DFT results

compound & space group & case & functional & remark & highest zone-center phonon frequency [cm-1] \\
\hline
In$_3$Sc$_2$YTe$_6$ & #12 & - & r²SCAN & without LO-TO splitting & 219 \\
NaBrF2 & P63/mmc & -1% uniaxial strain along [0001] & GGA-PBEsol & without LO-TO splitting & 524 \\